## stack with a mixed oxide of lead (75%) and strontium (25%) between amorphous SiO2 and amorphous HfO2
DFT (r2SCAN) results
remark: a learned potential made the glass
threshold shift: -1.01 V
added thickness: 2.92 Å
energy per cation from its crystalline oxide: -0.568 eV

## stack with a mixed oxide of sodium (75%) and niobium (25%) between amorphous SiO2 and amorphous HfO2
DFT (r2SCAN) results
remark: a learned potential made the glass
threshold shift: -1.36 V
added thickness: 1.99 Å
energy per cation from its crystalline oxide: -1.06 eV

## amorphous SiO2/HfO2 with an oxide layer of 75% Ho and 25% Dy
DFT (r2SCAN) results
remark: a learned potential made the glass
threshold shift: -0.344 V
added thickness: 2.47 Å
energy per cation from its crystalline oxide: -0.026 eV

## stack with a mixed oxide of holmium (75%) and yttrium (25%) between amorphous SiO2 and amorphous HfO2
DFT (r2SCAN) results
remark: a learned potential made the glass
threshold shift: -0.288 V
added thickness: 2.50 Å
energy per cation from its crystalline oxide: -0.073 eV

## stack with a mixed oxide of gallium (75%) and cerium (25%) between amorphous SiO2 and amorphous HfO2
DFT (r2SCAN) results
remark: a learned potential made the glass
threshold shift: -0.207 V
added thickness: 2.32 Å
energy per cation from its crystalline oxide: 0.361 eV

## stack with a mixed oxide of praseodymium (50%) and tantalum (50%) between amorphous SiO2 and amorphous HfO2
DFT (r2SCAN) results
remark: a learned potential made the glass
threshold shift: -0.329 V
added thickness: 3.02 Å
energy per cation from its crystalline oxide: -0.255 eV

## stack with a mixed oxide of niobium (50%) and protactinium (50%) between amorphous SiO2 and amorphous HfO2
DFT (r2SCAN) results
remark: a learned potential made the glass
threshold shift: -0.336 V
added thickness: 3.30 Å
energy per cation from its crystalline oxide: 0.132 eV

## amorphous SiO2/HfO2 interface modified by a layer of lanthanum oxide
DFT (r2SCAN) results
remark: a learned potential made the glass
threshold shift: -0.573 V
added thickness: 2.96 Å